We ran DFT (r2SCAN) on K2NiF4-type rubidium tetrafluorozincate and found that its energy above the convex hull is 0.0 meV/atom, its cohesion energy is 3.78 eV atom⁻¹ and its ρ is 4.44 g/cc.

We ran DFT (r2SCAN) on intermetallic Y2Ni15Ir2 (R-3m, rhombohedral) and found that its ρ × λ (worst axis) is 15.9 ×10⁻¹⁶ Ω m² and its charge-current spin polarization P_j is 43 %.

We ran r2SCAN+rVV10 on potassium calcium bismuth chloride (KCaBiCl6) (P-31c, trigonal) and found that its calculated lowest direct energy gap with spin–orbit effects is 3.51 eV.

We ran r2SCAN+rVV10 on Na2MgGeBr6 (R3, rhombohedral) and found that its energy above the convex hull is 44 meV/atom, its cohesion energy is 3.06 eV atom⁻¹ and its ρ is 3.74 g/cc.

When intermetallic La2MgNi16 (R3m, rhombohedral) is calculated with r2SCAN + SOC, the MCA constant is 0.68 MJ/m³, the magnetic anisotropy energy (MAE) is 0.066 meV per magnetic atom, the anisotropy field is 5.4 T, the dimensionless magnetic hardness (κ) is 2.89, the theoretical maximum energy product is 20 kJ/m³ and the spin-only magnetisation is 0.32 T.

We ran r2SCAN+rVV10 on Cs2SbAs (Imm2, orthorhombic) and found that its E_f is -0.56 eV atom⁻¹.

We ran DFT (r2SCAN) on intermetallic YCu3Zn2 (P6/mmm, hexagonal) and found that its average Bader volume per Y atom is 15.9 Å³, its average Bader volume per Cu atom is 15.7 Å³ and its average Bader volume per Zn atom is 14.5 Å³.

When calcium scandium arsenide (CaScAs) (I4/mmm, tetragonal) is calculated with DFT (r2SCAN), the reflectance at 450 nm is 37 %, the reflectance at 550 nm is 26 %, the reflectance at 633 nm is 25 % and the reflectance at 650 nm is 25 %.

We ran hybrid DFT (HSE06) on rubidium manganese chloride (Rb6MnCl8) (Fm-3m, cubic) and found that its calculated electronic band gap is 4.89 eV.

We ran DFT (r2SCAN) on La3Rh2Zn9 (Immm) and found that its mean Bader charge on lanthanum atoms is 1.38 e, its mean Bader charge on rhodium atoms is -0.91 e and its mean Bader charge on zinc atoms is -0.26 e.

We ran DFT (r2SCAN) on intermetallic Sr6PdAu3 (P2_1/m, monoclinic) and found that its ρ × λ (worst axis) is 37.4 ×10⁻¹⁶ Ω m².

When YScSi2 (Amm2) is calculated with DFT (r2SCAN), the reflectance at 450 nm is 44 %, the reflectance at 550 nm is 42 %, the reflectance at 633 nm is 41 % and the reflectance at 650 nm is 41 %.

When Cu2FeGeS4 (I-4, tetragonal) is calculated with DFT (r2SCAN), the V_zz at the S nucleus is 12.2 ×10²¹ V/m², the η of the EFG at S is 0.06, the abs(C_Q) for S is 20.4 MHz and the highest nuclear quadrupole resonance frequency of sulfur is 10.2 MHz.

When GeN2I2 (C2/m, monoclinic) is calculated with r2SCAN+rVV10, the average Bader volume per Ge atom is 19.1 Å³, the average Bader volume per N atom is 19.7 Å³ and the average Bader volume per I atom is 45.3 Å³.

We ran DFT (r2SCAN) on Ti4TaCo (Cmmm) and found that its closest Ti–Co contact distance is 2.51 angstrom, its closest Ta–Co contact distance is 2.74 angstrom and its first-neighbor distance r(Ti–Ti) is 2.79 angstrom.

We ran DFT (r2SCAN) on silver indium tin sulfide (AgIn3Sn2S8) (R3m, rhombohedral) and found that its mean Bader charge on silver atoms is 0.47 e, its mean Bader charge on indium atoms is 1.44 e, its mean Bader charge on tin atoms is 1.38 e and its mean Bader charge on sulfur atoms is -0.95 e.